rev-vdW-DF2 run on Rh in place of one Al atom 4.0 Å below the Al-terminated Al3Ti(110) surface, Rh relaxes off the site finished: height of Rh above the clean surface's top atoms = -3.92 Å, displacement of Rh from the lattice site = 0.84 Å, distance from Rh to the nearest Al = 2.45 Å, distance from Rh to the nearest Ti = 2.77 Å, Bader charge of Rh = -2.82 e, largest displacement of a host atom = 0.19 Å
PBE0-D3(BJ)//ωB97X-D3(BJ) run on the reactant complex of the gas-phase reaction Hf(CH3O)(MeCp)2(CH3) + Si(O)(OSiH3)2 → Hf(OSi(CH3)(OSiH3)2)(CH3O)(MeCp)2, singlet; second reactant: a molecular model of a silanone, which is an Si=O; surface modeled: silica (remark: not checked against measurements) finished: enthalpy at 298 K relative to the separated reactants = -113.8 kJ/mol
r²SCAN-D4//ωB97X-D3(BJ) run on gas-phase ion-pair formation e⁻ + MnCp(CO)(NH3) → MnCp(CO)⁻ + NH3⁺ + e⁻ (remark: not checked against measurements; a ground state's spin is unsure) finished: thermochemical threshold energy at 0 K = 9.88 eV
binary-encounter-Bethe (BEB) theory on G0W0 levels//ωB97X-D3(BJ) run on gaseous SbO2Cl, name: chlorodioxoantimony (remark: not checked against measurements) finished: electron-impact ionization rate coefficient (Maxwellian electrons, kT = 2 eV) = 1.3e-16 m³/s, electron-impact ionization rate coefficient (Maxwellian electrons, kT = 3 eV) = 1.4e-15 m³/s, electron-impact ionization rate coefficient (Maxwellian electrons, kT = 5 eV) = 1.1e-14 m³/s, electron-impact ionization rate coefficient (Maxwellian electrons, kT = 10 eV) = 6.4e-14 m³/s